compound; system; theory; remark; oxygen-17 quadrupolar coupling C_Q [MHz]
a-InGaZnO₄ (cooling rate 3 K/ps); O atom (bonded to 1 Ga and 2 Zn at 1.79 to 1.95 Å), defect-free, quenched sample 5; LAK on r2SCAN geometries; "such values missed their lab check; a learned potential made the glass"; 4.42